First-principles data

Crystal & Space group & Case & Method & Result \\
\hline
monoclinic CdZn$_{2}$SSe$_{2}$ & Cm & ε_[100] = +3%, uniaxial & r2SCAN+D3(BJ)-ATM & calculated smallest direct gap 1.448 eV \\
tetragonal Sc$_{2}$FeCuCo$_{4}$C$_{2}$ & I4/mmm & pressurized to 8 GPa & r2SCAN & lowest optical phonon at the zone centre (negative if imaginary) 77.80 cm⁻¹ \\
monoclinic YInI$_{4}$ & C2/m & - & r2SCAN+rVV10 & volume 42.6 Å³ per atom \\
Ta3Mo & Cmmm & - & MS-PBEl & density of states within about 0.2 eV of the Fermi level 1.020 states/eV per atom \\
tetragonal Ge$_{2}$AsP & I4$_{1}$md & - & PBEsol & formation energy 0.01 eV per atom \\
tetragonal La$_{2}$Ru$_{4}$ZnSn$_{3}$ & P$\bar{4}$m2 & in the La$_{2}$Ru$_{4}$ZnGe$_{3}$ lattice & MS1 & density of states within about 0.2 eV of the Fermi level 0.437 states/eV per atom \\
trigonal Zr$_{3}$NbGa$_{2}$C$_{2}$ & P3m1 & in the Zr$_{3}$NbAl$_{2}$C$_{2}$ lattice & PBEsol & calculated band gap 0.00 eV \\
trigonal Sc$_{2}$Au$_{3}$Zn & P$\bar{3}$m1 & - & PBEsol & formation energy -0.70 eV per atom \\